Computed values

crystal & symmetry & theory & compression modulus [GPa] \\
\hline
Co-Ni-Cu compound Co$_3$NiCu$_4$ & P3m1 & PET-OMat-S (machine-learned potential) & 167 \\
LaPt2Zn4 & P42/mnm & PBEsol & 118 \\
BaSrLa2CoTe2O12 & R3 & PBEsol & 109 \\
Zr$_6$TeSe$_5$ & P$\bar{6}$2m & PBEsol & 125 \\
Ir-Rh-Pt compound Ir$_2$Rh$_3$Pt$_2$ & C2/m & r2SCAN & 306 \\
Zr-Fe-Rh-Ga compound ZrFeRhGa & F$\bar{4}$3m & PBEsol & 199 \\
Ti-In-Ag-Al compound Ti$_4$In$_5$AgAl$_6$ & Fmmm & MACE-MPA-0 (machine-learned potential) & 84 \\
HfZr$_3$Se$_4$H$_8$ & R3m & PET-OMAD-S (machine-learned potential) & 130 \\